Simulation summary

| Compound | Space group | Theory | Result |
|---|---|---|---|
| VCl2F2 | P2/c, No. 13 | r2SCAN+U+rVV10 | magnetization 0.12 T |
| La5Si2P2 | Cmce, No. 64 | r2SCAN+rVV10 | magnetization 0.032 T; Fermi-level spin polarization -18 % |
| KNp2S4 | P2/m, No. 10 | r2SCAN+rVV10 | magnetization 0.39 T; Fermi-level spin polarization 100 % |
| HfCoGe | Pnma, No. 62 | DFT-r2SCAN | magnetization 0.24 T; Fermi-level spin polarization 18 % |
| Na4Sc3VTe8 | R-3m, No. 166 | r2SCAN+rVV10 | magnetization 0.053 T; Fermi-level spin polarization 61 % |
| Cr3FeAl2 | P4mm, No. 99 | DFT-r2SCAN | magnetization 0.26 T; Fermi-level spin polarization -2 % |
| K2EuSiSe5 | P21/c, No. 14 | r2SCAN+rVV10 | magnetization 0.33 T |
| MnSeO4·5H2O | P-1 | r2SCAN+U+rVV10 | magnetization 0.30 T |
| CsRb2PuBr5 | Immm | r2SCAN+rVV10 | magnetization 0.19 T; Fermi-level spin polarization 77 % |
| layered Na2Fe(PO4)F | - | r2SCAN+U | magnetization 0.44 T |
| NiAuTe4 | P2/m | r2SCAN+rVV10 | magnetization 0.030 T; Fermi-level spin polarization 8 % |
| Ni2Pt | Immm, No. 71 | DFT-r2SCAN | magnetization 0.64 T; Fermi-level spin polarization -74 % |
| MnTiTe4 | P-3m1, No. 164 | r2SCAN+rVV10 | magnetization 0.22 T; Fermi-level spin polarization 56 % |
| C26H24Cl2N8NiO10S2 | P-1, No. 2 | r2SCAN+rVV10 | magnetization 0.031 T |
| Ba2ZnF7 | C2/c, No. 15 | DFT-r2SCAN | magnetization 0.074 T; Fermi-level spin polarization -100 % |
| TaNi6Zn | P4/mmm, No. 123 | DFT-r2SCAN | magnetization 0.069 T; Fermi-level spin polarization -78 % |
| Ti4Ni15Ga | P4/mmm, No. 123 | DFT-r2SCAN | magnetization 0.011 T; Fermi-level spin polarization -42 % |
| CdInNpCl6 | P-31c, No. 163 | r2SCAN+U | magnetization 0.16 T |
| Cs2EuP2O7 | C2/c, No. 15 | DFT-r2SCAN | magnetization 0.39 T |
| UMoO4 | Cmmm | r2SCAN+U | magnetization 0.57 T |
| GdGeSbO6 | P312, No. 149 | DFT-r2SCAN | magnetization 0.73 T |
| CsYbInTe3 | Cmcm, No. 63 | r2SCAN+rVV10 | magnetization 0.007 T; Fermi-level spin polarization -84 % |
| RbNp(SO4)2 | P21/c | r2SCAN+U | magnetization 0.27 T |
| NbNi15Sb4 | P4/mmm, No. 123 | DFT-r2SCAN | magnetization 0.10 T; Fermi-level spin polarization 5 % |
| AgMn3(CO3)4 | R32, No. 155 | r2SCAN+U | magnetization 0.76 T; Fermi-level spin polarization 100 % |
| AmN | Fm-3m, No. 225 | DFT-r2SCAN | magnetization 2.23 T; Fermi-level spin polarization 100 % |
| Ti3VTe6 | R-3 | r2SCAN+rVV10 | magnetization 0.23 T; Fermi-level spin polarization 39 % |
| Ta4VTe4 | Pbam, No. 55 | r2SCAN+rVV10 | magnetization 0.016 T; Fermi-level spin polarization 9 % |
| Hf2Ni2Rh4B | I4/mmm, No. 139 | DFT-r2SCAN | magnetization 0.044 T; Fermi-level spin polarization -63 % |
| Ti5Ga2Sn2 | P21/c, No. 14 | DFT-r2SCAN | magnetization 0.13 T; Fermi-level spin polarization -3 % |
| KU2Se6 | Immm, No. 71 | r2SCAN+rVV10 | magnetization 0.20 T; Fermi-level spin polarization 30 % |
| EuMnTeO6 | P312, No. 149 | r2SCAN+U | magnetization 0.99 T; Fermi-level spin polarization 100 % |